Simulation summary

| Formula | Symmetry | System | Method | Result |
|---|---|---|---|---|
| Mn3C2 | R-3c | (0001) surface, 8.8 Å film | r2SCAN meta-GGA | mean NN distance 1.917 angstrom; z_max − z_min of the slab's atomic positions 8.324 angstrom; minimum interatomic distance 1.851 angstrom |
| ScCuGe | #189 | (101̄0) face, 11.1 Å thin film | r2SCAN meta-GGA | mean NN distance 2.577 angstrom; z_max − z_min of the slab's atomic positions 10.15 angstrom; minimum interatomic distance 2.478 angstrom |
| KNaGdTaO₅ | #129 | (100) face, 8.5 Å thin film | DFT (PBEsol) | mean NN distance 2.075 angstrom; z_max − z_min of the slab's atomic positions 9.614 angstrom; minimum interatomic distance 1.806 angstrom |
| Pd2InAl | P4/mmm | (110) surface, 13.0 Å film | r2SCAN meta-GGA | mean NN distance 2.628 angstrom; z_max − z_min of the slab's atomic positions 11.32 angstrom; minimum interatomic distance 2.523 angstrom |
| CoNiSi₂ | #26 | (010) face, 17.3 Å thin film | r2SCAN meta-GGA | mean NN distance 2.243 angstrom; z_max − z_min of the slab's atomic positions 16.34 angstrom; minimum interatomic distance 2.192 angstrom |
| V₃C | #62 | (010) face, 6.5 Å thin film | r2SCAN meta-GGA | mean NN distance 1.996 angstrom; z_max − z_min of the slab's atomic positions 5.431 angstrom; minimum interatomic distance 1.955 angstrom |
| Sc₂BiSbO₈ | #65 | (010) face, 6.9 Å thin film | HSE06 hybrid DFT | mean NN distance 2.009 angstrom; z_max − z_min of the slab's atomic positions 6.340 angstrom; minimum interatomic distance 1.967 angstrom |
| ordered Mg₀.₂Cd₀.₄Zn₀.₄S | #44 | (100) face, 7.9 Å thin film | HSE06 hybrid DFT | mean NN distance 2.376 angstrom; z_max − z_min of the slab's atomic positions 6.617 angstrom; minimum interatomic distance 2.293 angstrom |
| V₅Cr₃ | #123 | (110) face, 8.2 Å thin film | r2SCAN meta-GGA | mean NN distance 2.405 angstrom; z_max − z_min of the slab's atomic positions 6.022 angstrom; minimum interatomic distance 2.382 angstrom |
| La₄Ag₂O | #139 | (100) face, 12.4 Å thin film | r2SCAN meta-GGA | mean NN distance 2.691 angstrom; z_max − z_min of the slab's atomic positions 10.74 angstrom; minimum interatomic distance 2.396 angstrom |
| CeTi₂O₆ | #162 | (112̄0) face, 10.1 Å thin film | HSE06 hybrid DFT | mean NN distance 1.894 angstrom; z_max − z_min of the slab's atomic positions 9.308 angstrom; minimum interatomic distance 1.805 angstrom |
| PdNi₅ | #187 | (112̄0) face, 3.8 Å thin film | r2SCAN meta-GGA | mean NN distance 2.335 angstrom; z_max − z_min of the slab's atomic positions 2.863 angstrom; minimum interatomic distance 2.234 angstrom |
| NbCoGe | #62 | (010) face, 5.6 Å thin film | r2SCAN meta-GGA | mean NN distance 2.375 angstrom; z_max − z_min of the slab's atomic positions 4.279 angstrom; minimum interatomic distance 2.310 angstrom |
| Ba₃Zn₂Ge₄ | #12 | (110) face, 8.2 Å thin film | r2SCAN meta-GGA | mean NN distance 2.714 angstrom; z_max − z_min of the slab's atomic positions 6.891 angstrom; minimum interatomic distance 2.377 angstrom |
| VCr₂Mn | #139 | (100) face, 4.0 Å thin film | DFT (PBEsol) | mean NN distance 2.243 angstrom; z_max − z_min of the slab's atomic positions 2.090 angstrom; minimum interatomic distance 2.211 angstrom |
| CaCuBi | - | (110)-oriented film, t ≈ 9 Å, outermost Ca atoms replaced with Mg | DFT (PBEsol) | mean NN distance 2.719 angstrom; thickness excluding van der Waals radii 7.391 angstrom; nearest-neighbor distance between a substituted site and the rest of the film 2.706 angstrom |